Computed values

| Crystal | Symmetry | Case | Functional | Remark | EA [eV] |
|---|---|---|---|---|---|
| silver orthosilicate(110) | P42/n | Ag termination above O, from the bulk band edges | r²SCAN | - | 3.78 |
| Bi6SiTe10(0001) | R-3m | Te termination above Bi, Te, Bi, Te, Te, Bi, Te and Si, from the bulk band edges | r2SCAN+rVV10 | - | 4.36 |
| palladium(IV) oxide(010) | Pnnm | half a plane of O termination above Pd, 2 O and Pd, from the bulk band edges | HSE06 | - | 7.60 |
| hexagonal K2SiF6 | P63mc | (10-10) surface, ending in half a plane of K over F, from the bulk band edges | r²SCAN | - | -0.93 |
| MnMoTeO6 | P21212 | (013) surface, ending in half a plane of O over half a plane of Te, O (out of MnO2), half a plane of O, Mo, half a plane of O, half a plane of O, half a plane of O, MnO (out of MnO2), half a plane of Te, MnO2, half a plane of O and Mo, from the bulk band edges | HSE06 | - | 3.46 |
| MgZn2S3 | Cmc21 | (100) surface, ending in ZnS over MgS, from the bulk band edges | r²SCAN | - | 3.41 |
| Zr(SeO3)2 | P21/c | (001) surface, ending in Se (out of SeO) over O, O (out of SeO), O, Zr, O, SeO, O, O, SeO and O, from the bulk band edges | HSE06 | - | 2.14 |
| double perovskite CaBa2TeO6(100) | - | O termination above 2 Ba, from the bulk band edges | HSE06 | - | 0.18 |
| NaTb(SO4)2·H2O(11-20) | P3121 | 3 O termination above O2H2, from the bulk band edges | HSE06 | 4f levels left out | 1.25 |
| TaMoO4 | Cmmm | (010) surface, ending in O over TaMoO2, from the bulk band edges | HSE06 | - | 3.97 |
| C20H32CdN4O6S2(01-1) | P-1 | H (out of C2O2NH2) termination above H, 2 H (out of NH2), C2H (out of C3H3), CH2 (out of C3H3), N (out of NH2), 3 H, H, H, C2O2NH (out of C2O2NH2) and C2OH2, from the bulk band edges | r2SCAN+rVV10 | - | 2.17 |
| GdSr2SbO6(001) | P21/c | 2 O termination above GdSb, from the bulk band edges | HSE06 | - | 0.84 |